Compound & Space group & System & Functional & Average DOS within approximately ±0.4 eV of the Fermi level [states/eV per atom] \\
\hline
rock-salt TiN & Fm-3m & O substituting for N, 1 in 16 & WC & 0.415 \\
δ′-dititanium nitride & - & - & PBEsol & 0.466 \\